Calculated properties

Within r2SCAN meta-GGA, Au1 In3 Pt12 (space group P4/mmm, No. 123) is found to have an electrons per atom (filled shells, In 5p) of 2.1 and a band centre from the Fermi level (filled shells, In 5p) of -4.78 eV.

Within r2SCAN+U, Ca1 Mn1 O6 Sr1 Ti1 (space group Pma2, No. 28) is found to have an electrons per atom (filled shells, Mn 3d) of 4.8, a band centre from the valence band top (filled shells, Mn 3d) of -4.16 eV, an electrons per atom (filled shells, Ti 3d) of 1.9, a band centre from the valence band top (filled shells, Ti 3d) of -3.41 eV, an electrons per atom (filled shells, O 2p) of 5.1 and a band centre from the valence band top (filled shells, O 2p) of -2.33 eV.

C7H17CoF3N5O6S (space group P2_1, No. 4) was studied in r2SCAN+rVV10, where its electrons per atom (filled shells, F 2p) equals 5.1 and its band centre from the valence band top (filled shells, F 2p) equals -6.69 eV.

Within r2SCAN meta-GGA, MgInGaSn (space group F-43m) is found to have an electrons per atom (filled shells, In 5s) of 1.5, a band centre from the Fermi level (filled shells, In 5s) of -4.76 eV, an electrons per atom (filled shells, In 5p) of 2.0, a band centre from the Fermi level (filled shells, In 5p) of -3.65 eV, an electrons per atom (filled shells, Ga 4s) of 1.5 and a band centre from the Fermi level (filled shells, Ga 4s) of -5.00 eV.

La1 N2 Ti1 (space group P4/nmm, No. 129) was studied in r2SCAN meta-GGA, where its electrons per atom (filled shells, La 5d) equals 1.7, its band centre from the Fermi level (filled shells, La 5d) equals -2.86 eV, its electrons per atom (filled shells, La 4f) equals 0.2, its band centre from the Fermi level (filled shells, La 4f) equals -2.68 eV, its electrons per atom (filled shells, Ti 3d) equals 2.3 and its band centre from the Fermi level (filled shells, Ti 3d) equals -4.56 eV.

Cu3 La1 Rh2 (space group P6/mmm, No. 191) was studied in r2SCAN meta-GGA, where its electrons per atom (filled shells, Cu 3d) equals 9.7 and its band centre from the Fermi level (filled shells, Cu 3d) equals -2.84 eV.

Within r2SCAN meta-GGA, Ba2 Ge1 Sn1 (space group Amm2, No. 38) is found to have an electrons per atom (filled shells, Ba 5p) of 6.0, a band centre from the Fermi level (filled shells, Ba 5p) of -14.30 eV, an electrons per atom (filled shells, Sn 5s) of 1.6, a band centre from the Fermi level (filled shells, Sn 5s) of -7.20 eV, an electrons per atom (filled shells, Sn 5p) of 3.5 and a band centre from the Fermi level (filled shells, Sn 5p) of -2.03 eV.

Hf1 Rh1 Zr4 (space group C2/m, No. 12) was studied in r2SCAN meta-GGA, where its electrons per atom (filled shells, Hf 5d) equals 2.9, its band centre from the Fermi level (filled shells, Hf 5d) equals -1.74 eV, its electrons per atom (filled shells, Zr 4d) equals 3.1, its band centre from the Fermi level (filled shells, Zr 4d) equals -1.79 eV, its electrons per atom (filled shells, Rh 4d) equals 8.2 and its band centre from the Fermi level (filled shells, Rh 4d) equals -3.25 eV.

Within r2SCAN meta-GGA, Ga1 S3 Sc1 (space group Pnma, No. 62) is found to have an electrons per atom (filled shells, Sc 3d) of 1.6, an electrons per atom (filled shells, Ga 4s) of 0.9, a band centre from the valence band top (filled shells, Ga 4s) of -7.45 eV, an electrons per atom (filled shells, Ga 4p) of 1.7, an electrons per atom (filled shells, S 3p) of 4.7 and a band centre from the valence band top (filled shells, S 3p) of -1.99 eV.

Within r2SCAN meta-GGA, Ge1 In1 Pt1 (space group C2/m, No. 12) is found to have an electrons per atom (filled shells, Ge 4s) of 1.5, a band centre from the Fermi level (filled shells, Ge 4s) of -8.73 eV, an electrons per atom (filled shells, Ge 4p) of 2.6 and a band centre from the Fermi level (filled shells, Ge 4p) of -4.01 eV.

Within r2SCAN meta-GGA, Al2 La3 Mg1 O9 (space group P-3m1, No. 164) is found to have an electrons per atom (filled shells, O 2p) of 5.0 and a band centre from the Fermi level (filled shells, O 2p) of -2.03 eV.

Al1 Mg1 Pd1 Rh1 (space group F-43m, No. 216) was studied in r2SCAN meta-GGA, where its electrons per atom (filled shells, Rh 4d) equals 8.7, its band centre from the Fermi level (filled shells, Rh 4d) equals -2.83 eV, its electrons per atom (filled shells, Pd 4d) equals 9.4, its band centre from the Fermi level (filled shells, Pd 4d) equals -4.08 eV, its electrons per atom (filled shells, Al 3p) equals 2.4 and its band centre from the Fermi level (filled shells, Al 3p) equals -3.93 eV.

Ce1 O7 Pa2 (space group R-3m, No. 166) was studied in r2SCAN meta-GGA, where its electrons per atom (filled shells, Ce 5d) equals 1.3, its band centre from the valence band top (filled shells, Ce 5d) equals -3.22 eV, its electrons per atom (filled shells, Ce 4f) equals 0.9, its band centre from the valence band top (filled shells, Ce 4f) equals -1.65 eV, its electrons per atom (filled shells, Pa 6d) equals 1.5 and its band centre from the valence band top (filled shells, Pa 6d) equals -3.15 eV.

Within r2SCAN meta-GGA, Al1 Bi1 O3 (space group Pcca, No. 54) is found to have an electrons per atom (filled shells, Bi 6s) of 1.7, a band centre from the valence band top (filled shells, Bi 6s) of -8.24 eV, an electrons per atom (filled shells, Bi 6p) of 1.4, a band centre from the valence band top (filled shells, Bi 6p) of -3.87 eV, an electrons per atom (filled shells, Al 3p) of 0.7 and a band centre from the valence band top (filled shells, Al 3p) of -3.95 eV.

Ag1 Cu1 O1 S1 (space group P2_1/m, No. 11) was studied in r2SCAN meta-GGA, where its electrons per atom (filled shells, Ag 4d) equals 9.7, its band centre from the Fermi level (filled shells, Ag 4d) equals -3.70 eV, its electrons per atom (filled shells, Cu 3d) equals 9.2, its band centre from the Fermi level (filled shells, Cu 3d) equals -2.86 eV, its electrons per atom (filled shells, O 2p) equals 5.1 and its band centre from the Fermi level (filled shells, O 2p) equals -4.17 eV.

C24H18CuN8O2 (space group P-1, No. 2) was studied in r2SCAN+rVV10, where its electrons per atom (filled shells, N 2p) equals 3.2, its band centre from the valence band top (filled shells, N 2p) equals -4.90 eV, its electrons per atom (filled shells, H 1s) equals 0.7 and its band centre from the valence band top (filled shells, H 1s) equals -6.48 eV.